With r2SCAN, we obtain for the (001) surface plane of Cs2AgYBr6 [I4/m] a surface energy of 0.20 J/m^2.
With Boltzmann equation in PBEsol, we obtain for Ag2In2Te3S [C2] (temperature: 300) a PBEsol-BTE ⟨κ_lat⟩ at 300 K of 1.49 W/(m·K), a phonon thermal conductivity κph in the direction where it is lowest, from the Boltzmann equation with the PBEsol functional at 300 K of 1.30 W/(m·K), a max/min anisotropy ratio of κ_lat at 300 K from Boltzmann transport calculations using the PBEsol functional of 1.23, a mean relative phonon linewidth at 300 K (BTE, PBEsol) of 4.90 % and an interband tunnelling share of κ_lat at 300 K (Boltzmann equation, PBEsol functional) of 5.09 %.
Calculations on rock-salt MgS [Fm-3m] with HSE06 yield a calculated bandgap energy of 3.83 eV.
Calculations on YMgIn [P-62m] with r2SCAN yield an atomic volume of 25.4 Å3/atom.
Calculations on Li2BaPb3 [P6/mmm] with PBEsol yield an E_f of -0.43 eV/atom.
With r2SCAN+U, we obtain for LiMnTiO4 [C2/c] a wavenumber of the strongest IR band of 374 1/cm, an IIR of the most intense line of 2132 km/mol per formula unit, a volume-normalized sum of all IR mode intensities of 99.00 km/mol per Å³, a strongest IR peak intensity normalized to the sum of all IR intensities of 29 % and a highest Γ-point phonon frequency without LO–TO splitting of 653 1/cm.
With Boltzmann equation in PET-MAD, on a structure that the potential relaxed and DFT didn't, we obtain for CdZnS2 [I-42d] (temperature: 300, grain: 20) an average lattice thermal conductivity at 300 K from the Boltzmann transport equation with a machine-learned potential of 9.47 W/(m·K), a lattice thermal conductivity (LTC) along the highest-LTC direction, MLFF-based BTE, 300 K of 9.90 W/(m·K), a smallest eigenvalue of κ_lat (ML potential, phonon BTE, T = 300 K) of 8.60 W/(m·K), a ratio of κL along the most conductive direction to that along the least conductive at 300 K (Boltzmann transport, ML interatomic potential) of 1.15, a MLIP-BTE average κ_lat at 300 K with no isotope scattering of 9.89 W/(m·K) and a mean frequency-normalised phonon linewidth at 300 K from MLIP-based Boltzmann transport of 1.10 %.
Calculations on the (11-20) surface plane of Hf6CoBi2 [P-62m] (non-spin-polarized) with r2SCAN yield a surface energy of 1.44 J/m^2.
Calculations on CdZn2Te3 [Cc] with r2SCAN yield an atomic volume of 30.6 Å3/atom.
With r2SCAN+rVV10, we obtain for RbSmS2 [R-3m] a G of 29 GPa and a Young's modulus of 71 GPa.
With r2SCAN, we obtain for HfBi [Cmcm] a G of 54 GPa and a Young's modulus of 136 GPa.
With derived from AMSET without the carriers' screening of phonons (r2SCAN's bands fitted to HSE06's, with spin-orbit coupling), and from the phonons' Boltzmann equation (r2SCAN), we obtain for In3GaP4 [P-43m] a maximum p-type thermoelectric figure of merit at 600 K (κL scaled from 300 K) of 0.112.
With r2SCAN, we obtain for Ca4Bi3 [I-43d] a magnetization M of 0.00 Bohr magnetons per atom.
Calculations on YAlSe3 [Pm] with ensemble Monte Carlo (on r2SCAN's valleys corrected by HSE06) (remark: still rising where the simulation ends) yield a peak electron drift velocity of 1.07 10⁷ cm/s.
Calculations on Y3Pt2Ga9 [Immm] with r2SCAN yield a calculated bandgap energy of 0.00 eV.
With r2SCAN+U, we obtain for Na2WO4 [Fd-3m] (temperature: 600, carriers: electrons, doping: 19) an n-type power factor anisotropy at 600 K (AMSET, best-axis peak over worst-axis value at the same doping) of 1.0, a zT_max (n-type, 600 K, assumed κ_lat) of 0.06, an electron DP constant of 1.1 eV, an electronic relative permittivity εel provided to AMSET of 2.7 and a DC dielectric constant specified in the AMSET settings of 5.7.